Calculated properties

Task: estimate the scalar-relativistic r2SCAN result for an isolated neutral Ni–Sn atom pair (energetically most favorable electronic state identified).
Answer: highest occupied orbital energy (1.3 Å apart) -4.41 eV, highest occupied orbital energy (1.4 Å apart) -4.20 eV, highest occupied orbital energy (1.5 Å apart) -4.28 eV, highest occupied orbital energy (1.6 Å apart) -4.45 eV, highest occupied orbital energy (1.8 Å apart) -4.65 eV and highest occupied orbital energy (2 Å apart) -4.43 eV

Q: What does scalar-relativistic r2SCAN give for an isolated neutral Si–Hg atom pair (energetically most favorable electronic state identified)?
A: The highest occupied orbital energy (1.2 Å apart) is -5.72 eV, the highest occupied orbital energy (1.3 Å apart) is -5.51 eV, the highest occupied orbital energy (1.4 Å apart) is -5.37 eV, the highest occupied orbital energy (1.5 Å apart) is -5.28 eV, the highest occupied orbital energy (1.6 Å apart) is -5.20 eV and the highest occupied orbital energy (1.8 Å apart) is -5.07 eV.

Task: estimate the scalar-relativistic r2SCAN result for an isolated neutral As–Xe atom pair (energetically most favorable electronic state identified).
Answer: highest occupied orbital energy (1.3 Å apart) -3.45 eV, highest occupied orbital energy (1.4 Å apart) -3.53 eV, highest occupied orbital energy (1.5 Å apart) -3.60 eV, highest occupied orbital energy (1.6 Å apart) -3.67 eV, highest occupied orbital energy (1.8 Å apart) -3.78 eV and highest occupied orbital energy (2 Å apart) -3.88 eV

Q: What does scalar-relativistic r2SCAN give for an isolated neutral B–Cs atom pair (energetically most favorable electronic state identified)?
A: The highest occupied orbital energy (2 Å apart) is -3.41 eV, the highest occupied orbital energy (2.2 Å apart) is -3.12 eV and the highest occupied orbital energy (2.4 Å apart) is -2.88 eV.

Q: What does scalar-relativistic r2SCAN give for an isolated neutral Mn–Xe atom pair (energetically most favorable electronic state identified)?
A: The highest occupied orbital energy (0.7 Å apart) is -5.11 eV, the highest occupied orbital energy (0.8 Å apart) is -4.46 eV, the highest occupied orbital energy (0.9 Å apart) is -4.64 eV, the highest occupied orbital energy (1 Å apart) is -5.32 eV, the highest occupied orbital energy (1.1 Å apart) is -4.57 eV and the highest occupied orbital energy (1.2 Å apart) is -4.56 eV.

Q: What does scalar-relativistic r2SCAN give for an isolated neutral Co–Xe atom pair (energetically most favorable electronic state identified)?
A: The highest occupied orbital energy (0.7 Å apart) is -2.13 eV, the highest occupied orbital energy (0.8 Å apart) is -3.58 eV, the highest occupied orbital energy (0.9 Å apart) is -4.26 eV, the highest occupied orbital energy (1 Å apart) is -4.49 eV, the highest occupied orbital energy (1.1 Å apart) is -5.09 eV and the highest occupied orbital energy (1.2 Å apart) is -5.73 eV.

Task: estimate the scalar-relativistic r2SCAN result for an isolated neutral K–Tc atom pair (energetically most favorable electronic state identified).
Answer: highest occupied orbital energy (1.2 Å apart) -4.50 eV, highest occupied orbital energy (1.3 Å apart) -4.07 eV, highest occupied orbital energy (1.4 Å apart) -3.85 eV, highest occupied orbital energy (1.5 Å apart) -4.07 eV, highest occupied orbital energy (1.6 Å apart) -3.88 eV and highest occupied orbital energy (1.8 Å apart) -3.35 eV

Task: estimate the scalar-relativistic r2SCAN result for an isolated neutral P–Cs atom pair (energetically most favorable electronic state identified).
Answer: highest occupied orbital energy (0.25 Å apart) -2.61 eV, highest occupied orbital energy (0.3 Å apart) -3.36 eV, highest occupied orbital energy (0.35 Å apart) -2.71 eV, highest occupied orbital energy (0.4 Å apart) -2.90 eV, highest occupied orbital energy (0.45 Å apart) -3.04 eV and highest occupied orbital energy (0.5 Å apart) -3.13 eV

Q: What does scalar-relativistic r2SCAN give for an isolated neutral Be–Te atom pair (energetically most favorable electronic state identified)?
A: The highest occupied orbital energy (0.9 Å apart) is -6.77 eV, the highest occupied orbital energy (1 Å apart) is -6.56 eV, the highest occupied orbital energy (1.1 Å apart) is -6.49 eV, the highest occupied orbital energy (1.2 Å apart) is -6.53 eV, the highest occupied orbital energy (1.3 Å apart) is -6.64 eV and the highest occupied orbital energy (1.4 Å apart) is -6.80 eV.

Q: What does scalar-relativistic r2SCAN give for an isolated neutral Ca–Ag atom pair (energetically most favorable electronic state identified)?
A: The highest occupied orbital energy (0.6 Å apart) is -2.33 eV, the highest occupied orbital energy (0.7 Å apart) is -2.70 eV, the highest occupied orbital energy (0.8 Å apart) is -2.71 eV, the highest occupied orbital energy (0.9 Å apart) is -2.81 eV, the highest occupied orbital energy (1 Å apart) is -2.89 eV and the highest occupied orbital energy (1.1 Å apart) is -2.91 eV.

Task: estimate the scalar-relativistic r2SCAN result for an isolated pair of neutral O and Ba atoms (lowest electronic state found).
Answer: highest occupied orbital energy (1.1 Å apart) -3.05 eV, highest occupied orbital energy (1.2 Å apart) -3.29 eV, highest occupied orbital energy (1.3 Å apart) -3.52 eV, highest occupied orbital energy (1.4 Å apart) -3.72 eV, highest occupied orbital energy (1.5 Å apart) -3.89 eV and highest occupied orbital energy (1.6 Å apart) -3.98 eV

Task: estimate the scalar-relativistic r2SCAN result for an isolated neutral Co–Cd atom pair (energetically most favorable electronic state identified).
Answer: highest occupied orbital energy (2.2 Å apart) -4.18 eV and highest occupied orbital energy (2.4 Å apart) -3.94 eV

Q: What does scalar-relativistic r2SCAN give for an isolated neutral Sn–Te atom pair (energetically most favorable electronic state identified)?
A: The highest occupied orbital energy (2.4 Å apart) is -6.25 eV.

Task: estimate the scalar-relativistic r2SCAN result for an isolated pair of neutral Y and Rh atoms (lowest electronic state found).
Answer: highest occupied orbital energy (0.3 Å apart) -3.17 eV, highest occupied orbital energy (0.35 Å apart) -2.81 eV, highest occupied orbital energy (0.4 Å apart) -1.75 eV, highest occupied orbital energy (0.45 Å apart) -3.11 eV, highest occupied orbital energy (0.5 Å apart) -3.06 eV and highest occupied orbital energy (0.6 Å apart) -2.61 eV

Q: What does scalar-relativistic r2SCAN give for a free pair of neutral xenon atoms (energetically most favorable electronic state identified)?
A: The highest occupied orbital energy (0.35 Å apart) is -2.77 eV, the highest occupied orbital energy (0.4 Å apart) is -4.17 eV, the highest occupied orbital energy (0.45 Å apart) is -4.76 eV, the highest occupied orbital energy (0.5 Å apart) is -7.91 eV, the highest occupied orbital energy (0.6 Å apart) is -5.84 eV and the highest occupied orbital energy (0.7 Å apart) is -5.15 eV.

Task: estimate the scalar-relativistic r2SCAN result for an isolated neutral He–Bi atom pair (energetically most favorable electronic state identified).
Answer: highest occupied orbital energy (0.8 Å apart) -5.26 eV, highest occupied orbital energy (0.9 Å apart) -5.00 eV, highest occupied orbital energy (1 Å apart) -4.81 eV, highest occupied orbital energy (1.1 Å apart) -4.67 eV, highest occupied orbital energy (1.2 Å apart) -4.55 eV and highest occupied orbital energy (1.3 Å apart) -4.46 eV